Calculated properties

Calculations on ZrS2 (P6_3mc, no. 186) with DSH yield a calculated direct band gap of 2.759 eV.
Calculations on NaSrHfNbO6 (F-43m) with HSE06@PBE yield a calculated direct band gap of 4.416 eV.
Calculations on Ga2SSe2 (I4_1md, no. 109) (under an applied pressure of 2 GPa) with DFT-HSE06 yield a calculated direct band gap of 2.993 eV and a median optical transition energy E_med of 6.900 eV.
Calculations on TeOI2 (Pmmn, no. 59) with GW (G0W0 from HSE06) yield a calculated direct band gap of 2.419 eV.
Calculations on alpha-BeI2 (Ibam, no. 72) with r²SCAN+D3(BJ) yield a calculated direct band gap of 4.583 eV.
With DD-RSH-CAM, we obtain for RbBrI6 (R-3m) a calculated direct band gap of 2.433 eV.
With WC, we obtain for ZrLa2MgO6 (R-3, no. 148) a calculated direct band gap of 4.408 eV.
In experiments on unstrained In2O3 (Ia-3), the band gap is 2.6 eV. Calculations on corundum-type In2O3 (R-3c, no. 167) ([0001]–[1-100] shear strain: +1.5%) with r²SCAN0 yield a calculated direct band gap of 3.875 eV.